First-principles data

When LuYRu2Si2 in P4mm is calculated with PET-OMat-S (machine-learned potential), the cell volume per atom is 19.0 Å^3/atom.
When Sr6SbAs2Br3 in C2/m is calculated with PBEsol (remark: doubtful), the average electron effective mass is 0.23 m₀.
We ran PBEsol on YAuCuSi2 in I-4m2 and found that its density of states within about 0.2 eV of the Fermi energy is 0.207 states/eV per atom, its Voigt–Reuss–Hill shear modulus is 66.36 GPa, its Young's modulus (Voigt–Reuss–Hill average) is 170.2 GPa, its elastic stiffness c11 is 202.0 GPa, its elastic stiffness c12 is 69.69 GPa and its elastic stiffness c13 is 101.3 GPa.
When SrCu3Ag2 in P6/mmm is calculated with SevenNet-0 (machine-learned potential), the enthalpy of formation is -0.07 eV atom⁻¹.
When C11b Cr2Al (-0.8% biaxial strain parallel to (110)) is calculated with MACE-MPA-0 (machine-learned potential), the cell volume per atom is 12.7 Å^3/atom.
We ran MACE-MPA-0 (machine-learned potential) on ScAgAl in Amm2 and found that its maximum zone-centre vibrational frequency of the computational cell is 293.5 cm^-1.
When NiCu2Pt in P4/mmm is calculated with PBEsol (remark: without LO-TO splitting), the highest-frequency Γ mode without LO–TO splitting is 254 cm^-1.
We ran PBEsol on CaCuAl in P-62m and found that its elastic stiffness c33 is 99.71 GPa, its elastic stiffness c44 is 44.23 GPa, its Poisson's ratio (Hill) is 0.263, its isotropic aggregate V_P is 5.380 km/s, its polycrystalline shear wave velocity is 3.051 km/s and its Debye characteristic temperature from elastic data is 376.7 K.
When ordered Mg0.5Cd0.5Se0.5S0.5 in P1 is calculated with r2SCAN, the maximum zone-centre vibrational frequency of the computational cell is 354.2 cm^-1 and the mixing energy relative to MgCdS2 and MgCdSe2 in the P1 structure is -3.694 meV atom⁻¹.
When CsPbO6I in P312 (lattice fixed to that of CsGeO6I) is calculated with HSE06 (remark: without LO-TO splitting), the highest-frequency Γ mode without LO–TO splitting is 756 cm^-1.
When NbAg4 in I4/m ((001)-plane biaxial strain: -3%, cell clamped out of plane) is calculated with HSE06, the calculated electronic band gap is 0.00 eV.
When VAl in Cmmm is calculated with WC, the cell volume per atom is 13.8 Å^3/atom.
We ran HSE06 on TiNbMoIr in F-43m and found that its bulk modulus is 250 GPa.
We ran r2SCANh on NiC2N2SeS in Cm and found that its magnetic moment is 0.29 μB/atom.
When zirconium(IV) telluride (ZrTe2) in R-3m is calculated with LDA, the density of states within about 0.2 eV of the Fermi energy is 0.329 states/eV per atom and the mean Fermi speed is 5.559 10⁵ m/s.
When SnPbGeTe3 in Cc is calculated with HSE06, the average electron effective mass is 0.20 m₀.
When ordered InAs0.25Sb0.75 in Pmm2 is calculated with LAK (remark: doubtful: it includes the strain energy of another functional's geometry), the enthalpy of formation is -0.33 eV atom⁻¹.
We ran MACE-MPA-0 (machine-learned potential) on Nb3Co in Pm-3n and found that its enthalpy of formation is -0.03 eV atom⁻¹.
When Li3Zn in I4/mmm is calculated with optB88-vdW, the lowest optical phonon frequency at Γ (imaginary shown as negative) is 173.9 cm^-1.
We ran PBEsol on Al2CF2 in P-3m1 and found that its cell volume per atom is 11.3 Å^3/atom.
We ran B3PW91 on ordered Mg0.25Hg0.75Se0.25Te0.75 in R3m and found that its calculated electronic band gap is 0.99 eV.
When trirutile zinc tantalate is calculated with WC, the average electron effective mass is 0.91 m₀.
We ran PBE0 on RbSnSe2F in P21/m and found that its calculated electronic band gap is 2.52 eV.
We ran r2SCANh on YAgS2 in C2 and found that its calculated electronic band gap is 2.23 eV.